DFT results

Within MACE-MPA-0 (machine-learned potential), ZrSn3O8 (space group Immm) is found to have a mixing enthalpy with respect to P42/mnm SnO2 and P42/mnm ZrO2 of 32.43 meV per atom.